First-principles data

4H-SiC [P6$_{3}$mc], platinum incorporated on the silicon sublattice (Pt$_{\mathrm{Si}}$), 4H polytype, hexagonal (h) Si site, charge -1, 3 unpaired electrons / PBEsol (partly with r2SCAN force constants) + T-matrix (remark: not checked against measurements; the defect's scattering is probably a little low; a weak resonance can come from the cell's size; leaves out scattering by the defect's spin or reorientation; from a small supercell, whose images affect the defect strongly) / frequency of resonant phonon scattering 2.9 THz